Computed values

the barium strontium uranium oxide Ba2SrUO6 (P21/c) (carriers: electrons) was studied in HSE, where its assured density-of-states mass of the electrons in HSE06 without spin-orbit coupling equals 11.08 mₑ, its complexity factor of the electrons in HSE06 without spin-orbit coupling equals 0.10, its assured complexity factor of the electrons in HSE06 without spin-orbit coupling equals 0.10, its least vertical distance from the electrons' band to the next, near its edge, in HSE06 without spin-orbit coupling equals 0.00 eV and its least vertical distance from the electrons' band to the next, near its edge, in HSE06 without spin-orbit coupling, up to 5 eV equals 0.00 eV.